| crystal | case | functional | remark | thermodynamically stable charge state with EF at the valence band maximum of amorphous InGaZnO4 [e] | q at EF = E_CBM of amorphous InGaZnO4 [e] |
|---|---|---|---|---|---|
| interstitial H near the amorphous-SiO2-on-amorphous-InGaZnO4 interface (model 2) | 0.6 Å into the amorphous InGaZnO4 from interface 1, bonded to 1 O at charge +1, bonded to 1 In + 1 Zn at charge -1 | TASK | one site in one model; shallow levels aren't counted; includes a wider rearrangement of the stack | 1 | -1 |